5-layer stack of WS2 in AbA BcB CaC AcA BaB stacking, site order: bottom to top, uppercase = anion
functional: HSE06 on r²SCAN+rVV10 geometries
remark: not checked against measurements
calculated band gap: 1.65 eV

NbI₅ + CH₃ → NbI₄ + CH₃I (abstraction, gas phase)
functional: PW6B95-D3(BJ)//ωB97X-D3(BJ)
remark: the same calculation in ωB97M-V missed its lab check on activation energies
activation enthalpy at 298 K relative to the separated reactants on the doublet surface: -8.3 kJ/mol

fluorine-on-oxygen substitutional defect in InGaZnO₄ (amorphous, 270 K/ps cooling), O site with Ga–O = 1.82 Å and In–O = 2.14, 2.32 Å before defect formation
functional: HISS
remark: a learned potential made the glass; not checked against measurements; one site in one model
E_c − ε(+/-): -0.44 eV

superlattice built from repeated rutile TiO₂/GeO₂ (001) bilayers, period of 3 + 3 cation planes, relaxed to zero stress, Amm2 symmetry, axes referred to ideal rutile with a ≤ b
functional: r²SCAN+rVV10
remark: not checked against measurements; the cell is polar, so this may be a frozen ferroelectric's response; undoped rutile TiO2 comes out much too soft
ionic contribution to the polarization based on formal charges: 10.2 μC cm⁻²

Nb in Im-3m, interstitial F at the 1/2⟨111⟩ edge dislocation, Burgers vector 1/2⟨111⟩, line along ⟨112⟩, glide plane (110), one defect per 8.0 Å of line
functional: GGA-PBEsol
distance between F and its closest neighboring atom at the core: 2.15 Å
net charge of F at the dislocation core from Löwdin population analysis: -0.38 e
core-centre distance of the minimum-energy site: 2.0 Å
excess Voronoi volume of the lowest-energy site, evaluated in the undecorated dislocation core: 4.4 %

4H-SiC in P63mc, Na on Si's site, 4H polytype, quasi-cubic (k) Si site, neutral, 3 unpaired electrons
functional: HSE06 hybrid DFT
remark: from a small supercell, whose images affect the defect strongly
separation between the sodium atom and each of its 3 nearest carbon atoms: 2.18 Å
k_stretch(Na–C) for the 3 nearest C atoms: 5.7 eV/Å²
distance between Na and its 4th closest C neighbour: 2.21 Å
Na–C stretching force constant for the 4th nearest C atom: 4.9 eV/Å²

gas-phase dissociation Et2O⁺ → CH3CH2OCH2 + CH3⁺, parent molecule: diethyl ether
functional: ωB97M-V//ωB97X-D3(BJ)
remark: not checked against measurements
E_diss at 0 K: 4.06 eV

amorphous Al2O3 with 7.2 OH per nm², MoOCl4 adsorbed on a full inhibitor layer of aniline (bound by aniline + OH* → C6H6N* + H2O; 4.5 per nm²), less one molecule per cell,, 1.11 nm² cell
functional: transition-state theory on r²SCAN+rVV10
remark: not checked against measurements; one patch of a glass that a learned potential made; the slab has a lower form; with estimated vibrations
k_B T² d ln k_des/dT for molecular desorption at 400 °C: 1.20 eV
log10 of the pre-exponential for desorption of the adsorbed molecule without reaction, in s⁻¹, at 400 °C: 17.5
decadic logarithm of the molecular desorption rate constant in s⁻¹ at 250 °C: 5.9
decadic logarithm of the molecular desorption rate constant in s⁻¹ at 400 °C: 8.5
decadic logarithm of the molecular desorption rate constant in s⁻¹ at 550 °C: 10.2

Lu₃Ir intermetallic in Pnma, orthorhombic, structure optimized with r2SCAN, axes chosen so that b > a > c
functional: r²SCAN + Boltzmann transport with a constant mean free path
remark: not checked against measurements
relative resistivity change in a transverse magnetic field (orbital effect, averaged over three axes, B times mean free path of 100 T nm): 4.5 %
relative resistivity change in a transverse magnetic field (orbital effect, averaged over three axes, B times mean free path of 1000 T nm): 92 %
orbital magnetoresistance with field parallel to current (average of three axes, B times mean free path = 100 T nm): 1.9 %
orbital magnetoresistance with field parallel to current (average of three axes, B times mean free path = 1000 T nm): 31 %

a shorted capacitor of tetragonal (P4mm) BaTiO3 (001) between TiN(001) electrodes, 16 cation planes thick, ending in TiO2 below and BaO above, rock-salt TiN strained to fit the film, abrupt single-domain model
functional: RPBE on r²SCAN+rVV10 geometries
remark: not checked against measurements; the electrode is strained by up to 6.1%; carriers spilled into the film in r2SCAN+rVV10, so barriers and fields reflect a pinned band edge, not the interface; rough, as the potential in the film isn't linear
Δ[(φ_n,top + φ_n,bottom)/2] between polarization states (up − down): 0.16 eV

a-HfO₂-coated WSe₂ monolayer, O dangling bond (backed by one Hf) with F in place of the O (charge 0; 1.3 Å into the amorphous HfO2 from the interface; nearest its centre are F at 0.0 Å, Hf at 1.9 Å and O at 2.8 Å) in a stack
functional: PBEsol on HSE06+D3(BJ) geometries
remark: atoms' shifts narrowly missed their lab check; one small model of the interface
initial-state O 1s BE with the defect minus that without it, for one atom 3.2 Å from the defect center: 0.05 eV
initial-state O 1s BE with the defect minus that without it, for one atom 3.4 Å from the defect center: -0.01 eV
initial-state Se 3d BE with the defect minus that without it, for one atom 3.4 Å from the defect center: -0.02 eV
initial-state Se 3d BE with the defect minus that without it, for one atom 3.6 Å from the defect center: -0.02 eV
initial-state O 1s BE with the defect minus that without it, for one atom 3.6 Å from the defect center: 0.02 eV
initial-state Hf 4f BE with the defect minus that without it, for one atom 3.6 Å from the defect center: 0.00 eV

ordered Hf₀.₅Zr₀.₅O₂ in Pc, monoclinic, C_{O}-N_{O} pair, alloy with ordered site occupancies, energetically preferred defect structure taken separately for each charge
functional: DD-r²SCAN
remark: not checked against measurements
defect relaxation volume in charge state +3 at E_F = E_VBM: 7.6 Å3
relaxation volume ΔV_rel of the +3 charge state, Fermi energy at the conduction band edge: 14.1 Å3
strain derivative of the defect formation energy, dE_f/dε, for biaxial tension in the (001) plane, q = +3, E_F at the VBM: -83 meV/%
∂E_form/∂ε for [100] uniaxial loading with free lateral relaxation, tensile strain positive, charge +3, Fermi energy at the VBM: -122 meV/%